First-principles data

crystal; symmetry; theory; result
AgAuCl6Cs2; I4cm; HSE06; calculated direct band gap 2.21 eV
B2 IrLu; -; PBE; "modulus of elasticity in shear 46 GPa; E 125 GPa"